Simulation summary

Crystal & Symmetry & Method & Result \\
\hline
Zr₆PdSn₂ & P-62m & r²SCAN & average volume per atom 22.1 A^3/atom \\
C₁₀H₁₇N₇O₂ & P-1 & r²SCAN+rVV10 & heat of formation -0.09 eV per atom \\